Simulation summary

Task: estimate the TASK result for Hf₃GeO₈ in C2/m.
Answer: calculated minimum direct band gap 3.931 eV

Q: What does r²SCAN give for antiperovskite PdCu₃N?
A: The heat of formation is 0.04 eV per atom.